First-principles data

| formula | space group | case | method | result |
|---|---|---|---|---|
| monoclinic ordered Mg₀.₅Cd₀.₅Te | Cm | - | LDA | electron effective mass m* 0.11 m0 |
| RhAsS | P213 | (110) surface, 8.1 Å film | HSEsol | IP 4.7 eV |